Task: estimate the r²SCAN, with independent particles result for Co6InGa5 (space group P-3m1) (gap: HSE06, wavelength: 365, period: 100, width: 30, height: 150).
Answer: film's refractive index n at 365 nm 2.52 and film's extinction coefficient k at 365 nm 1.49

Task: estimate the r²SCAN, with independent particles result for Pd2CrSe4 (space group C2/m) (gap: HSE06, wavelength: 365, period: 100, width: 30, height: 150).
Answer: film's refractive index n at 365 nm 1.95 and film's extinction coefficient k at 365 nm 2.08

Q: What does r²SCAN, with independent particles give for BiCuS2 (space group Pnma) (gap: own, wavelength: 365, period: 100, width: 30, height: 150)?
A: The film's refractive index n at 365 nm is 2.91 and the film's extinction coefficient k at 365 nm is 1.84.

Task: estimate the r²SCAN+U, with independent particles result for Ti3O3N2 (space group Cmcm) (gap: own, wavelength: 365, period: 100, width: 30, height: 150).
Answer: film's refractive index n at 365 nm 3.58 and film's extinction coefficient k at 365 nm 1.00

Task: estimate the PBEsol, with independent particles result for Co2GeAs (space group P21/c) (gap: HSE06, wavelength: 365, period: 100, width: 30, height: 150).
Answer: film's refractive index n at 365 nm 3.46 and film's extinction coefficient k at 365 nm 2.18

Task: estimate the r²SCAN, with independent particles result for Er3Tl (space group Pnma) (gap: HSE06, wavelength: 365, period: 100, width: 30, height: 150).
Answer: film's refractive index n at 365 nm 1.89 and film's extinction coefficient k at 365 nm 1.81

Q: What does PBEsol, with independent particles give for ScZr3N4 (space group Pm-3m) (gap: HSE06, wavelength: 365, period: 100, width: 30, height: 150)?
A: The film's refractive index n at 365 nm is 1.99 and the film's extinction coefficient k at 365 nm is 0.53.

Task: estimate the r²SCAN, with independent particles result for Ba2Ir3O8 (space group C2/m) (gap: own, wavelength: 365, period: 100, width: 30, height: 150).
Answer: film's refractive index n at 365 nm 2.49 and film's extinction coefficient k at 365 nm 0.57